Computed values

At the r2SCAN ΔSCF on r2SCAN+rVV10 geometries level, a surface Hf atom (bonded to 4 O and 2 F, and to F of the adsorbate; 1.1 Å below the adsorbate-free surface's top heavy atom) beside intact adsorbed hexafluoroacetylacetone (enol) on HfO2(001) (monoclinic, fluorinated, bridging F: 7.6 nm⁻²) (at a coverage of 0.95/nm²) (remark: its lab check passed, but had no case like this; one of several forms of this termination; the surface is metastable, as it has a lower form; its calibration, in a metal, may not carry over; at best metastable, as a reacted form is lower; less sure for a transition metal in a compound) shows a binding energy Eb of the hafnium 4f7/2 level with respect to the vacuum level of the surface without adsorbates (calibrated to one measured line) of 23.31 eV.